{"compound": "isolated slab with 2 metal-atom layers built from bulk ferroelectric Pca21 ZrO2 in the (001) orientation", "system": "c-axis polarization, 2 H2O added to each side of the slab, in-plane cell area 27 Å²", "method": "one-shot HSE06 on r2SCAN+rVV10 orbitals and geometries", "remark": "not checked against measurements", "energy of the crystal that it was cut from relative to the bulk monoclinic (P21/c) phase [meV per cation]": 62.4}
{"compound": "a free-standing (111) film of 10 cation layers cut from polar orthorhombic (Pca21) Hf0.5Zr0.5O2", "system": "polar axis c, Hf and Zr in alternate planes, bare", "method": "r2SCAN+rVV10", "remark": "not checked against measurements", "energy of the crystal that it was cut from relative to the bulk monoclinic (P21/c) phase [meV per cation]": 38.7, "vacuum level at the polarization's positive face minus that at its negative face [eV]": -3.96}
{"compound": "c-HfO2 (111) slab in vacuum (Fm-3m, 5 cation layers)", "system": "O → 2 F substitution, 2 per 44 Å² on each side", "method": "r2SCAN+rVV10", "remark": "not checked against measurements", "energy of the crystal that it was cut from relative to the bulk monoclinic (P21/c) phase [meV per cation]": 203.1}